First-principles data

- Hg3Sb2AsP3 [Cm]: optB88-vdW (remark: doubtful: it includes the strain energy of another functional's geometry) mixing energy relative to HgAsP and HgSbP in the R3m structure 2.297 meV per atom